{"formula": "Sc₈As₃PSe₄", "sg": "No. 166", "case": "point defect Cl_Se (site 1 of 2), 1 in 8", "xc": "LDA", "D(E) averaged from about 0.4 eV below to about 0.4 eV above EF [states/eV per atom]": 0.444}
{"formula": "W2B", "sg": "I4/mcm", "case": "Bi substituting for W, 1 in 16", "xc": "PBEsol", "D(E) averaged from about 0.4 eV below to about 0.4 eV above EF [states/eV per atom]": 0.511}
{"formula": "Mn₉SiGe₂", "sg": "No. 164", "xc": "PBEsol+SOC", "D(E) averaged from about 0.4 eV below to about 0.4 eV above EF [states/eV per atom]": 1.216, "maximum local spin moment [μ_B]": 2.316, "largest absolute orbital contribution to an atom's magnetic moment [μ_B]": 0.016}
{"formula": "CaTi2O4", "sg": "Cmcm", "case": "Ba substituting for Ca, 1 in 6", "xc": "PBEsol", "D(E) averaged from about 0.4 eV below to about 0.4 eV above EF [states/eV per atom]": 0.413}
{"formula": "SnGe₅C₂", "sg": "No. 1", "case": "point defect Ge_C⁰ (next to 4 Ge), 32-atom cell", "xc": "optB88-vdW", "D(E) averaged from about 0.4 eV below to about 0.4 eV above EF [states/eV per atom]": 0.034}
{"formula": "2H-niobium(IV) selenide", "sg": "No. 194", "case": "point defect Ga_Nb, 1 in 8", "xc": "LDA", "D(E) averaged from about 0.4 eV below to about 0.4 eV above EF [states/eV per atom]": 0.540}
{"formula": "Al₃Cu₂", "sg": "No. 164", "case": "point defect Nb_Cu, 1 in 18", "xc": "HISS", "D(E) averaged from about 0.4 eV below to about 0.4 eV above EF [states/eV per atom]": 0.211}
{"formula": "In₅Co(100) surface", "sg": "No. 140", "case": "10.4 Å film", "xc": "WC", "D(E) averaged from about 0.4 eV below to about 0.4 eV above EF [states/eV per atom]": 0.641}
{"formula": "PtHf₂Si₃", "sg": "No. 69", "xc": "r2SCAN", "D(E) averaged from about 0.4 eV below to about 0.4 eV above EF [states/eV per atom]": 0.291}
{"formula": "L12 Ni3Sn", "sg": "Pm-3m", "case": "Ca substituting for Ni, 16.7% Ca", "xc": "r²SCAN+SOC", "D(E) averaged from about 0.4 eV below to about 0.4 eV above EF [states/eV per atom]": 0.746}
{"formula": "TiNbCSn", "sg": "P-3m1", "case": "neutral Ti-on-Nb antisite, 32-atom cell", "xc": "PBEsol", "D(E) averaged from about 0.4 eV below to about 0.4 eV above EF [states/eV per atom]": 0.501}
{"formula": "Ir₃NbSi₂", "sg": "No. 123", "xc": "PBEsol", "D(E) averaged from about 0.4 eV below to about 0.4 eV above EF [states/eV per atom]": 0.533}
{"formula": "NbTaGe", "sg": "No. 62", "case": "point defect In_Ge, 1 in 8", "xc": "r2SCAN", "D(E) averaged from about 0.4 eV below to about 0.4 eV above EF [states/eV per atom]": 0.355}
{"formula": "Sr2CaAg2Al7", "sg": "C2/m", "case": "Zn substituting for Al (6-fold site), 1 in 21", "xc": "r2SCAN", "D(E) averaged from about 0.4 eV below to about 0.4 eV above EF [states/eV per atom]": 0.384}
{"formula": "Cu₃IrMg₄", "sg": "No. 123", "case": "point defect V_Ir⁰, 32-atom cell", "xc": "PBEsol", "D(E) averaged from about 0.4 eV below to about 0.4 eV above EF [states/eV per atom]": 0.357}
{"formula": "trilayer nickelate La-438", "case": "point defect Ge_Ni (site 1 of 2), 1 in 6", "xc": "PBEsol", "D(E) averaged from about 0.4 eV below to about 0.4 eV above EF [states/eV per atom]": 0.213, "spin polarization near the Fermi level [%]": -20.60, "net spin magnetization integrated over the cell [μ_B]": 0.975, "maximum local spin moment [μ_B]": 0.670}
{"formula": "Hf₃CaN", "sg": "No. 166", "xc": "LAK", "D(E) averaged from about 0.4 eV below to about 0.4 eV above EF [states/eV per atom]": 0.792}
{"formula": "CoAl₁₃Nb₁₂", "sg": "No. 10", "case": "far pair", "xc": "HSE06", "D(E) averaged from about 0.4 eV below to about 0.4 eV above EF [states/eV per atom]": 0.409}
{"formula": "PdMg₃", "sg": "No. 185", "case": "point defect V_Pd⁰, 24-atom cell", "xc": "r2SCAN", "D(E) averaged from about 0.4 eV below to about 0.4 eV above EF [states/eV per atom]": 0.403}
{"formula": "Mg2Ga", "sg": "P31c", "case": "In substituting for Ga (site 1 of 2), 1 in 18", "xc": "HSE06", "D(E) averaged from about 0.4 eV below to about 0.4 eV above EF [states/eV per atom]": 0.285}
{"formula": "ZrHf₄Se₆Te₄", "sg": "No. 156", "case": "point defect Oᵢ⁰, 45-atom cell", "xc": "HSE06+D3(BJ)", "D(E) averaged from about 0.4 eV below to about 0.4 eV above EF [states/eV per atom]": 0.090}
{"formula": "Zn₄CaSr₃", "sg": "No. 123", "xc": "HSE06", "D(E) averaged from about 0.4 eV below to about 0.4 eV above EF [states/eV per atom]": 0.615}
{"formula": "Pt₃RhZr₂Si₄", "sg": "No. 115", "case": "point defect Hf_Zr, 1 in 8", "xc": "r²SCAN+SOC", "D(E) averaged from about 0.4 eV below to about 0.4 eV above EF [states/eV per atom]": 0.232}
{"formula": "LaY2Pd9", "sg": "P4/mmm", "case": "Ni substituting for Pd (site 2 of 4), 1 in 18", "xc": "r²SCAN+rVV10", "D(E) averaged from about 0.4 eV below to about 0.4 eV above EF [states/eV per atom]": 0.356, "spin polarization near the Fermi level [%]": -20.79}
{"formula": "Zr6BI12", "sg": "R-3", "case": "Pb substituting for Zr, 1 in 12", "xc": "HSE06", "remark": "doubtful: the average over energy may be far from the value at the Fermi level itself, and can even change the other way", "D(E) averaged from about 0.4 eV below to about 0.4 eV above EF [states/eV per atom]": 0.031}
{"formula": "SrLa2Bi9", "sg": "P4/mmm", "case": "neutral La interstitial, 24-atom cell", "xc": "r²SCAN+SOC", "remark": "doubtful", "D(E) averaged from about 0.4 eV below to about 0.4 eV above EF [states/eV per atom]": 0.511}
{"formula": "V₃B₂", "sg": "No. 127", "case": "point defect Zn_V (12-fold site), 1 in 18", "xc": "PBEsol", "D(E) averaged from about 0.4 eV below to about 0.4 eV above EF [states/eV per atom]": 0.421}
{"formula": "HfZrAsP", "sg": "P63mc", "case": "Na substituting for Zr, 1 in 8", "xc": "r²SCAN+SOC", "D(E) averaged from about 0.4 eV below to about 0.4 eV above EF [states/eV per atom]": 0.323}
{"formula": "AgYMg₂", "sg": "No. 216", "case": "point defect Y_Mg⁰ (next to 4 Mg and 4 Y), 32-atom cell", "xc": "MS-PBEl", "D(E) averaged from about 0.4 eV below to about 0.4 eV above EF [states/eV per atom]": 0.533}
{"formula": "Y2PTe", "sg": "R3m", "case": "Zr substituting for Y (3-fold site), 1 in 14", "xc": "LDA", "D(E) averaged from about 0.4 eV below to about 0.4 eV above EF [states/eV per atom]": 0.420}
{"formula": "PtTa2Se6", "case": "Mo substituting for Ta in a sheet, 1 in 6", "xc": "r²SCAN+SOC", "D(E) averaged from about 0.4 eV below to about 0.4 eV above EF [states/eV per atom]": 0.198}
{"formula": "Cu₄PdSb", "sg": "No. 216", "case": "point defect Sb_Cu⁰, 24-atom cell", "xc": "PBEsol", "D(E) averaged from about 0.4 eV below to about 0.4 eV above EF [states/eV per atom]": 0.290}